Computed values

When a 6-layer stack of BN in Ab Bc Ca Bc Ca Bc stacking (sites lettered from the bottom, anions in capitals) is calculated with r²SCAN+rVV10, the interlayer spacing between layers 1 and 2 from the bottom (nearest atomic planes) is 3.277 Å, the interlayer spacing between layers 2 and 3 from the bottom (nearest atomic planes) is 3.263 Å, the interlayer spacing between layers 3 and 4 from the bottom (nearest atomic planes) is 3.258 Å, the interlayer spacing between layers 4 and 5 from the bottom (nearest atomic planes) is 3.260 Å and the interlayer spacing between layers 5 and 6 from the bottom (nearest atomic planes) is 3.276 Å.
We ran r²SCAN+rVV10 on a 6-layer stack of WSe2 in AbA BcB CaC AbA CaC AbA stacking (sites lettered from the bottom, anions in capitals) and found that its interlayer spacing between layers 1 and 2 from the bottom (nearest atomic planes) is 3.276 Å, its interlayer spacing between layers 2 and 3 from the bottom (nearest atomic planes) is 3.267 Å, its interlayer spacing between layers 3 and 4 from the bottom (nearest atomic planes) is 3.266 Å, its interlayer spacing between layers 4 and 5 from the bottom (nearest atomic planes) is 3.267 Å and its interlayer spacing between layers 5 and 6 from the bottom (nearest atomic planes) is 3.276 Å.
We ran r²SCAN+rVV10 on a 5-layer stack of MoSe2 in AbA BcB AbA CaC AbA stacking (sites lettered from the bottom, anions in capitals) and found that its interlayer spacing between layers 1 and 2 from the bottom (nearest atomic planes) is 3.251 Å, its interlayer spacing between layers 2 and 3 from the bottom (nearest atomic planes) is 3.244 Å, its interlayer spacing between layers 3 and 4 from the bottom (nearest atomic planes) is 3.245 Å and its interlayer spacing between layers 4 and 5 from the bottom (nearest atomic planes) is 3.251 Å.
When a 4-layer stack of MoSi2N4 in AbBcBbA BcCaCcB CaAbAaC BcCaCcB stacking (sites lettered from the bottom, anions in capitals) is calculated with rev-vdW-DF2 (remark: not checked against measurements), the interlayer spacing between layers 1 and 2 from the bottom (nearest atomic planes) is 2.993 Å, the interlayer spacing between layers 2 and 3 from the bottom (nearest atomic planes) is 2.990 Å and the interlayer spacing between layers 3 and 4 from the bottom (nearest atomic planes) is 2.992 Å.